Computed values

gas-phase dissociative electron attachment e⁻ + Hhfac → CF3C(OH)CC(O)CF3 + H⁻, parent molecule: hexafluoroacetylacetone (enol) / ωB97M-V//ωB97X-D3(BJ) (remark: not checked against measurements) / reaction threshold energy from thermochemistry at 0 K: 4.36 eV
intermediate of the gas-phase ligand exchange Ni(CH2CHCH2)Cp + AlI3 → NiCpI + Al(CH2CHCH2)I2, spin multiplicity 1, containing both the breaking and the forming bonds / PBE0-D3(BJ)//ωB97X-D3(BJ) (remark: not checked against measurements) / enthalpy minus the summed enthalpies of the isolated reactants, all at 298 K: -95.0 kJ/mol
the reaction AlH(CH3)2F* → Al(CH3)2F* + H* on Al/Ir-terminated IrAl(110) / harmonic transition-state theory on r2SCAN+rVV10//rev-vdW-DF2 (remark: the same calculation in rev-vdW-DF2 missed its lab check on barriers) / common logarithm of the rate constant of the back reaction in s⁻¹ per site, at 300 °C and unit coverages: 11.3
atomic F adsorbed on GaN(10-10), with one OH on each top Ga and one H on each top N, coverage 1.01 per nm² / r2SCAN+rVV10 (remark: a bond of the surface opens) / net Bader charge of the adsorbate: -0.79 e / vacuum-level change caused by the adsorbate: 0.21 eV / size of the Hirshfeld-partitioned spin moment on the adsorbed species: 0.00 μB
6-atom Ag cluster on a θ-TaN(0001) slab whose next N plane is replaced entirely by NH, minimum-energy surface-parallel geometry / GGA-PBEsol (remark: an idealized termination) / shortest Ag-Ag distance in the cluster: 2.66 Å / shortest distance to a surface H atom: 2.47 Å / Σq_Bader over the cluster atoms: -0.09 e / m_s of the cluster (Hirshfeld, net): 0.0 μB / adhesion energy of the cluster to the support, without cluster relaxation energy (positive = attractive): 0.76 eV
gas-phase reaction PbCl4 → PbCl3 + Cl / a collision-limit estimate on PBE0-D3(BJ) (remark: not checked against measurements) / log10 of the upper-bound first-order rate constant (s⁻¹) in the high-pressure limit at 200 °C: -9.1 / log10 of the upper-bound first-order rate constant (s⁻¹) in the high-pressure limit at 300 °C: -4.4 / log10 of the upper-bound first-order rate constant (s⁻¹) in the high-pressure limit at 400 °C: -1.1
4H-CSi, B interstitial defect, total spin moment of 0 μB in the +3 charge state and 1 μB in the +2 charge state, with a metastable structure in the +2 charge state / r²SCAN (remark: from an extrapolated curve; such values missed their lab check) / relaxation energy in charge state +2, from the equilibrium geometry of charge state +3: 1.38 eV
Al–Y co-doped polar o-phase Hf₀.₅Zr₀.₅O₂ (Pca2_1) with Al on 3.12% and Y on 3.12% of cation sites, compensated by vacancies on 1.56% of O sites, no applied stress, one SQS realization with cell contents Hf₁₅Zr₁₅AlYO₆₃ / LDA / mean static relative permittivity at constant strain: 23.0 / long-axis (a) static dielectric constant, strain-clamped: 19.5 / ε_b at fixed strain (static): 24.7 / κ along the polar axis c (static, fixed strain): 24.7
self-trapped holes (a peroxide at charge +2) in amorphous Ga-Zn oxide (Ga:Zn = 1:5), on atoms within a few Å of an O site at the top of the valence band, originally bonded to Zn at 1.91 Å, Zn at 1.92 Å, Zn at 2.06 Å, Zn at 2.08 Å, Fermi level at the conduction band minimum, against the perfect film / DD-PBE0 (remark: a learned potential made the glass; not checked against measurements, and a related check on crystals missed; one site in one model) / ΔE_f (charge +2): 5.19 eV
dipolar dissociation (DD) channel e⁻ + GaH(OH₂) → H⁻ + [Ga(OH₂)]⁺ + e⁻ (gas phase) / CCSD(T)//ωB97X-D3(BJ) (remark: not checked against measurements) / reaction threshold energy from thermochemistry at 0 K: 7.27 eV
elementary step AlHF* → AlF* + H* at the Al/Ni-terminated (110) surface of NiAl / harmonic transition-state theory on r2SCAN+rVV10//rev-vdW-DF2 (remark: the same calculation in rev-vdW-DF2 missed its lab check on barriers) / log10(k_f/s⁻¹) at 200 °C: 12.8 / log10(k_f/s⁻¹) at 300 °C: 12.9 / log10(k_f/s⁻¹) at 400 °C: 12.9 / common logarithm of the rate constant of the back reaction in s⁻¹ per site, at 300 °C and unit coverages: 10.9
a-GaZnO (Ga:Zn = 1:2), Ga atom (bonded to 4 O at 1.78 to 1.88 Å), defect-free, melt-quenched sample 2 / r²SCAN (remark: such values missed their lab check; a learned potential made the glass) / ⁷¹Ga quadrupole coupling constant (C_Q): 26.5 MHz / η_Q: 0.63